DFT results

short-circuited SrVO3/PbZr0.5Ti0.5O3/SrVO3 (001) capacitor with a tetragonal P4mm film and SrO-terminated electrodes, 17 cation planes thick, ending in (Zr,Ti)O2, ordered alloy, cubic perovskite SrVO3 strained to fit the film, abrupt single-domain model, planes counted from the interface that the polarization points away from by r²SCAN+rVV10 (remark: not checked against measurements) → out-of-plane component of the cation–anion relative polar displacement for cation layer 7 0.28 Å, out-of-plane component of the cation–anion relative polar displacement for cation layer 8 0.37 Å, out-of-plane component of the cation–anion relative polar displacement for cation layer 9 0.28 Å, out-of-plane component of the cation–anion relative polar displacement for cation layer 10 0.37 Å, out-of-plane component of the cation–anion relative polar displacement for cation layer 11 0.28 Å, out-of-plane component of the cation–anion relative polar displacement for cation layer 12 0.37 Å
a shorted capacitor of wurtzite Al0.86Sc0.14N (0001) between Nb-ended NbN(111) electrodes, 8 cation planes thick, ordered alloy with zigzag chains of the rarer cation, rock-salt NbN strained to fit the film, abrupt single-domain model, planes counted from the interface that the polarization points away from by r²SCAN+rVV10 (remark: not checked against measurements) → out-of-plane component of the cation–anion relative polar displacement for cation layer 7 0.59 Å, out-of-plane component of the cation–anion relative polar displacement for cation layer 8 0.61 Å
wurtzite AlN(0001) sandwiched between short-circuited Ru(0001) electrodes, 8 cation planes thick, hcp Ru strained to fit the film, abrupt single-domain model, with 1/3 H added for each outermost cation at its top interface, polarized toward the top interface, planes counted from the interface that the polarization points away from by r²SCAN+rVV10 (remark: not checked against measurements) → out-of-plane component of the cation–anion relative polar displacement for cation layer 7 0.59 Å, out-of-plane component of the cation–anion relative polar displacement for cation layer 8 0.63 Å
wurtzite Al0.67Sc0.33N(0001) capacitor with short-circuited Pt(111) electrodes, 8 cation planes thick, ordered alloy with zigzag chains of the rarer cation, fcc Pt strained to fit the film, abrupt single-domain model, polarized from bottom to top, with one added H atom in the layer of cation plane 3 from the bottom, one per 55 Å², neutral cell, planes counted from the interface that the polarization points away from by r²SCAN+rVV10 (remark: not checked against measurements) → out-of-plane component of the cation–anion relative polar displacement for cation layer 7 0.54 Å, out-of-plane component of the cation–anion relative polar displacement for cation layer 8 0.59 Å